Calculated properties

With DFT (PBEsol), we obtain for MnAu2 (I4/mmm) a volume of 16.0 Å³ per atom.
Calculations on HfZr4N5 (R-3m) with DFT (r2SCAN) yield a density of states within about 0.2 eV of the Fermi level of 0.343 states/eV per atom.